First-principles data

Fe7Co4Ga (space group Cmmm), (010) surface
functional: r²SCAN
surface energy: 2.5 J/m²

orthorhombic Ca$_6$Pb$_5$ (space group #71)
functional: r2SCAN+rVV10
density: 6.15 g/cm³
energy above competing phases: 47 meV/atom
cohesive energy: 3.25 eV/atom
states at Fermi level: 0.42 per eV per atom

tetragonal ordered Mg$_{0.5}$Hg$_{0.5}$S (space group #115)
functional: HSE
calculated least direct gap: 2.12 eV
calculated band gap with spin-orbit coupling: 2.10 eV

orthorhombic Y$_2$(SeO$_4$)$_3$ (space group #60)
functional: HSE
calculated band gap: 6.3 eV

MnSeO3 (space group Pnma)
functional: r²SCAN
formation energy: -1.3 eV per atom
expt.: MnSeO3 (amorphous): formation enthalpy -165.9 kcal/mol (298 K, solution calorimetry)

orthorhombic AuCd$_7$Sb$_{16}$(0 0 1) surface (space group #23)
functional: r2SCAN+rVV10
surface energy: 0.4 J/m²

trigonal La$_2$PoI$_2$ (space group #164)
functional: vdW-DF3-opt2
magnetic moment: 0.0 μB per atom

orthorhombic AuSi(0 0 1) surface (space group #63)
functional: r²SCAN
work function: 5.2 eV

orthorhombic CrSn$_7$O$_{16}$ (space group #71)
functional: r2SCANh
formation energy: -1.9 eV per atom

orthorhombic Zr$_4$AlN$_2$ (space group #63)
functional: r2SCAN+rVV10
shear modulus: 102 GPa
Young's modulus: 255 GPa

monoclinic Ga$_6$Se$_7$ (space group #11)
functional: r2SCAN+rVV10
bulk modulus: 22 GPa

Sc5Ge2Te2 (space group Cmce)
functional: r²SCAN
bulk modulus: 71 GPa

wolframite-type ZnWO$_4$, start: r²SCAN
functional: GW (G₀W₀@r2SCAN)
calculated band gap: 4.6 eV

orthorhombic ordered W$_{0.5}$Mo$_{0.5}$O$_3$ (space group #38), substitutional arsenic impurity at the tungsten site
functional: r2SCAN, against HSE06's band edges
defect's donor level, below the conduction-band bottom: 1.45 eV
defect's acceptor level, above the valence-band top: 1.28 eV
defect's deepest level, from the nearer band edge: 1.28 eV

SrYCuTe3 (space group Cmcm, #63), (1 3 0) surface
functional: r2SCAN+rVV10
surface energy: 0.5 J/m²

La2AgN (space group Cmcm, #63), (0 0 1) surface
functional: r²SCAN
surface energy: 0.8 J/m²

Nb2W3Mo4 (space group I4/mmm), (219) surface
functional: r²SCAN
surface energy: 3.3 J/m²

hexagonal LaNi$_4$B(10-10) surface (space group #191), NM calculation
functional: r2SCAN+rVV10
surface energy: 2.1 J/m²

cubic AgIn$_5$S$_8$ (space group #216), substitutional tin impurity at the indium site
functional: the study of a defect (r2SCAN, against HSE06's band edges)
defect's formation energy in mid-gap, under the growth that favours it: -0.51 eV

orthorhombic ordered BiTe$_{0.5}$S$_{2.5}$ (space group #63), neutral sulfur vacancy
functional: r2SCAN+rVV10
change of the net moment by a vacancy: 0.00 μB

orthorhombic Ni$_6$S$_5$ (space group #36)
functional: r²SCAN
volume: 14 Å³ per atom

monoclinic Ca$_2$Pd$_2$Sb (space group #15)
functional: r²SCAN
calculated band gap: 0.0 eV

Ag2HgGeTe2S2 (space group Fmm2), (112) surface
functional: r2SCAN+rVV10
surface energy: 0.4 J/m²

matlockite-type NdOCl
functional: r2SCAN+rVV10
shear modulus: 43 GPa
Young's modulus: 111 GPa